Task: estimate the r2SCAN+SOC result for Hf3ZrIn4N8 (space group I4mm) (remark: doubtful: it includes the strain energy of another functional's geometry).
Answer: energy of mixing ΔE_mix (reference states: HfInN2 and ZrInN2, both in space group P4/nmm) -0.608 meV per atom